First-principles data

intermetallic RuRh3 (space group I4/mmm, #139) was studied in PBEsol, where its density of states within about 0.2 eV of the Fermi level equals 1.193 states/eV per atom, its mean Fermi velocity equals 4.938 10⁵ m/s, its shear modulus (Hill average) equals 190.7 GPa, its Young's modulus (Hill average) equals 474.7 GPa, its elastic constant C11 equals 499.2 GPa and its elastic constant C12 equals 217.2 GPa.